DFT results

At the r2SCAN level, ZrTaSi (space group I4/mmm) shows a formation energy of -0.76 eV/atom. At the r2SCAN level, Pr12Ni6Sb (space group Im-3) shows a formation energy of -0.32 eV/atom. At the vdW-DF-cx level, Sr2PtGa (space group Amm2) shows a formation energy of -0.67 eV/atom. At the r2SCAN level, Mn3Ge2 (space group R-3m) shows a formation energy of -0.12 eV/atom. According to vdW-DF-cx, NdAl2Ge2 (space group P-3m1) has a formation energy of -0.48 eV/atom. At the r²SCAN+rVV10 level, CaSiO3-walstromite shows a formation energy of -3.31 eV/atom. Experimentally, it has a formation enthalpy of -1628.4 kJ/mol (α (cyclowollastonite), 298.15 K). At the r2SCAN level, Li2BaI4 (space group I-42d) shows a formation energy of -1.66 eV/atom. According to r²SCANh, Bi12TiO20 (space group I23) has a formation energy of -1.45 eV/atom. According to HSE06, InAlSb2 (space group I-42d) has a formation energy of -0.26 eV/atom. At the r2SCAN level, Pd3Pb2P (space group P4132) shows a formation energy of -0.25 eV/atom. At the B3LYP level, CaBeGe2As4 (space group I-4) shows a formation energy of -0.27 eV/atom. At the r2SCAN level, SrCuSeF (space group P4/nmm) shows a formation energy of -2.26 eV/atom. According to r2SCAN, Rb6MgCl8 (space group Fm-3m) has a formation energy of -2.21 eV/atom. At the r2SCAN level, La2Pd3Al2 (space group Cmcm) shows a formation energy of -0.88 eV/atom. At the r2SCAN level, La2NiZn (space group P2_1/m) shows a formation energy of -0.28 eV/atom. At the r2SCAN level, Bi3AsS3 (space group R3m) shows a formation energy of -0.28 eV/atom.